crystal	case	method	remark	result
elementary step *WCl6 + *AlH2 → *WCl5 + *AlH2Cl on the W(110) surface	-	r2SCAN+rVV10//rev-vdW-DF2	this method puts whole depositions too far uphill	reaction energy (each species adsorbed separately) -4.16 eV
amorphous InGaZnO4 (a-InGaZnO4)	O atom (bonded to 1 Ga and 2 Zn; to 1 In, 1 Ga and 2 Zn without the defect; 3.58 Å from the defect) at interstitial H (charge -1; as H on metal; nearest metals Zn at 1.7 Å, Zn at 1.8 Å, Ga at 3.0 Å, Ga at 3.0 Å and Zn at 3.2 Å)	r2SCAN	not checked against measurements; a learned potential made the glass; usually not the lowest form at this charge; without the cell's charged background, about 0.2 eV higher per unit of positive charge; with the core hole its sign may differ	initial-state O 1s binding-energy shift (relative to its element's mean in the defect-free film) -0.16 eV; initial-state O 1s binding-energy shift (relative to the same atom without the defect) -0.29 eV